{"compound": "AlInMgTe₄", "space_group": "I4̄", "system": "uniaxial [100] strain of +1%", "method": "PBEsol+D3", "calculated band gap [eV]": 1.15}
{"compound": "OsSi₄Sb₄", "space_group": "P1", "method": "PBE0+SOC", "calculated band gap [eV]": 1.99}